Computed values

Compound & Case & Functional & Remark & Core-level Be 1s binding-energy shift (relative to Be on Si's site at charge -2) [eV] \\
\hline
4H-SiC & Be at the Si position neighboring an interstitial F atom (Be$_\text{Si}$–F$_\text{i}$), 4H polytype, charge -1, on the Si site with 4 C at 1.89 to 1.90 Å, atom: Be with 1 F at 1.54 Å and 3 C at 1.80 to 1.87 Å, part of the defect & PBEsol ΔSCF on r2SCAN geometries & such values missed their lab check, which had only other elements & 1.04 \\